DFT results

LDA gives Ti4InSnC2 (#187) a density of states within about 0.2 eV of the Fermi level of 0.382 states/eV per atom.